isolated Bi adatom at the A step of stepped Al(111) (square microfacet) by transition-state theory on PBEsol with r2SCAN+rVV10's prefactor (remark: the same calculation in r2SCAN+rVV10 missed its lab check on barriers) => single-path rate of terrace migration by hopping at 25 °C 2.8e+09 s⁻¹, single-path rate of terrace migration by hopping at 100 °C 9.8e+09 s⁻¹, single-path rate of terrace migration by hopping at 250 °C 4.1e+10 s⁻¹